DFT results

| formula | symmetry | case | functional | remark | result |
|---|---|---|---|---|---|
| non-crystalline SiO2 carrying 4.1 OH per nm² of surface | - | Hf atom (in C11H24HfN3; bonded to 3 N and 5 C, and to O of the surface) of reacted HfCp(NMe2)3 (turned into C11H24HfN3 (with H from the slab, on O)), θ = 0.69 nm⁻² | r²SCAN+rVV10 | one small patch, and a learned potential made the glass; the surface is metastable, as it has a lower form; other products may be lower | shortest Hf-N bond distance 2.05 angstrom; maximum Hf–N bond length 2.51 angstrom; shortest Hf-C bond distance 2.50 angstrom; maximum Hf–C bond length 2.52 angstrom; hafnium–oxygen bond distance to the surface 2.05 angstrom; height relative to the topmost heavy atom of the surface before adsorption 1.0 angstrom |
| gas-phase dissociation WO2H(OiPr)⁺ → WO2(OiPr)⁺ + H | - | - | ωB97M-V//ωB97X-D3(BJ) | not checked against measurements | ΔE of dissociation at 0 K 1.62 eV |
| alpha-Al2O3 | R-3c | Re on Al's site | r²SCAN with HSE06 band edges | spin-orbit coupling matters here, and is left out; less sure for a partly filled d or f shell; the host's gap may be too narrow | transition level ε(−/2−) measured from the VBM 7.19 eV; transition level ε(−/2−) measured down from the CBM 0.92 eV |
| gaseous WCl3⁺ | - | triplet, cation of: tungsten trichloride | B2GP-PLYP-D3(BJ)//ωB97X-D3(BJ) | the singlet is spin-contaminated, so the true gap may differ much; a ground state's spin is unsure | singlet–triplet electronic energy gap (ES − ET) 0.05 eV |
| the bcc Mo(110) / 12.5 Si atoms per nm² / bcc Mo(110) junction | - | listed from the bottom up, close-packed rows parallel | r²SCAN + Landauer transport | this method missed its lab check on sharp joins of pure metals; an idealized interface; a lower structure may exist | specific resistance 1.52 fΩ m²; 1 − T̄ (T̄ = mean electron transmission probability) 63.8 %; area-normalised Landauer conductance, G/A 0.4187 ×10¹⁵ S/m² |
| reaction Co(acac)2(g) + Si2H6(g) → CoSi2(s) + 3 C2H2(g) + 4 CO(g) + 7 H2(g) | - | acac: acetylacetonate | optB88-vdW//rev-vdW-DF2 | this method missed its lab check, putting depositions too far uphill | ZPE-uncorrected reaction energy (electronic energies only) 11.26 eV; reaction free energy at 200 °C with each gas at 1 bar 1.83 eV; reaction free energy at 300 °C with each gas at 1 bar 0.18 eV; reaction free energy at 400 °C with each gas at 1 bar -1.48 eV |
| reaction AlH(N(CH3)2)* → Al(N(CH3)2)* + H* on Al-terminated RuAl(100) | - | - | harmonic transition-state theory on optB88-vdW//rev-vdW-DF2 | the same calculation in rev-vdW-DF2 missed its lab check on barriers | 200 °C forward rate constant, log10(k/s⁻¹) 4.5; 300 °C forward rate constant, log10(k/s⁻¹) 6.1; 400 °C forward rate constant, log10(k/s⁻¹) 7.1; log10 of the reverse reaction rate per site in s⁻¹ at unit coverages and 300 °C 10.3 |
| intermetallic Al2Y | #227 | r2SCAN-optimized geometry | r²SCAN + SOC | - | product of bulk resistivity and electron mean free path, ρ₀λ, for constant mean free path 17.5 ×10⁻¹⁶ Ω m² |
| single gas-phase pair of neutral W and Os atoms | - | different orbitals for different spins, lowest state found | scalar-relativistic r²SCAN | - | ⟨S²⟩(R = 1 Å) 2.31; ⟨S²⟩(R = 1.1 Å) 2.21; ⟨S²⟩(R = 1.2 Å) 2.01; ⟨S²⟩(R = 1.3 Å) 2.01; ⟨S²⟩(R = 1.4 Å) 2.01; ⟨S²⟩(R = 1.5 Å) 2.01 |
| gas-phase dissociation LaMe3 → LaMe2 + CH3 | - | - | ωB97M-V//ωB97X-D3(BJ) | not checked against measurements | BDE(0 K) 2.82 eV |
| initially clean bixbyite Y2O3(111) after adsorption of 1.5 HCl/nm² | - | 1.94 nm² supercell | r²SCAN+rVV10 | - | mean Bader charge of added Cl bonded to 3 Y -0.82 e; ⟨d(Cl–Y)⟩ for added Cl bonded to 3 Y 2.936 angstrom |
| a shorted capacitor of wurtzite Al0.75Sc0.25N (0001) between Zr-ended ZrN(111) electrodes | - | 8 cation planes thick, ordered alloy with zigzag chains of the rarer cation, rock-salt ZrN strained to fit the film, abrupt single-domain model, at the interface that the polarization points toward | r²SCAN+rVV10 | not checked against measurements | distance along the interface normal from the film's last cations to the 1st electrode layer 2.46 angstrom; buckling of the first electrode layer 0.09 angstrom; areal charge density σ of the nearer electrode half from Bader analysis 2.80 e/nm²; mean QTAIM charge of the outermost N atoms in the film -2.28 e; Δz_max of the film's N beyond its outermost cations -0.39 angstrom |